Calculated properties

1. trigonal ordered Sn0.25Si0.75 (space group P3m1), neutral missing Si atom (site 4 of 9), 36-atom supercell, Si-rich conditions: DFT-PBEsol defect formation enthalpy ΔH_f 3.11 eV
2. orthorhombic V2WSi6 (space group C222), neutral antisite W on the vanadium sublattice, 36-atom supercell, referenced to the pure elements: hybrid DFT (HSE06) (remark: doubtful: it includes the strain energy of another functional's geometry) defect formation enthalpy ΔH_f 0.64 eV
3. orthorhombic LaScNi10 (space group Pmmm), neutral missing Ni atom (site 2 of 5), 24-atom supercell, referenced to the pure elements: DFT-PBEsol defect formation enthalpy ΔH_f 1.68 eV
4. cubic MgCu6O8 (space group Fm-3m), neutral antisite Mg on the Cu sublattice, 30-atom supercell, referenced to the pure elements: PET-OMAD-S (machine-learned potential) defect formation enthalpy ΔH_f -3.08 eV
5. tetragonal La2AgAl7 (space group P-4m2), neutral La interstitial, 30-atom supercell, referenced to the pure elements: r2SCAN+D3(BJ)-ATM+SOC (remark: doubtful: it includes the strain energy of another functional's geometry) defect formation enthalpy ΔH_f 3.66 eV
6. trigonal TaSn3S8 (space group P-3m1), neutral missing S atom (site 1 of 4), 36-atom supercell, referenced to the pure elements: HSE06+D3(BJ) (remark: doubtful: it includes the strain energy of another functional's geometry) defect formation enthalpy ΔH_f 2.92 eV
7. tetragonal La2Au3Al4Ge (space group P-4m2), neutral missing Al atom (site 2 of 3), 30-atom supercell, referenced to the pure elements: MACE-MPA-0 (machine-learned potential) defect formation enthalpy ΔH_f 1.76 eV
8. monoclinic Zr2S3 (space group C2/m), neutral missing Zr atom (site 1 of 3), 30-atom supercell, S-rich conditions: r2SCAN+D3(BJ)-ATM defect formation enthalpy ΔH_f -1.75 eV